Calculated properties

NiSi (space group Pnma), Rh in solid solution, rich limits set by the pure elements or spontaneous vacancies, ignoring other compounds | RPBE on r2SCAN geometries (remark: the same calculation in r2SCAN missed its lab check; may not be converged with the cell's size; this route is in doubt) | equilibrium Ea for Si-vacancy-assisted diffusion from the ground-state site, Ni-rich: 2.44 eV | Si-rich equilibrium activation enthalpy of diffusion via V_Si, with its most stable site as the zero of energy: 5.22 eV
RhSi (space group Pnma), Co in solid solution, rich limits set by the pure elements or spontaneous vacancies, ignoring other compounds | optB86b-vdW on r2SCAN geometries (remark: the same calculation in r2SCAN missed its lab check) | equilibrium Ea for Si-vacancy-assisted diffusion from the ground-state site, Rh-rich: 2.52 eV | Si-rich equilibrium activation enthalpy of diffusion via V_Si, with its most stable site as the zero of energy: 7.22 eV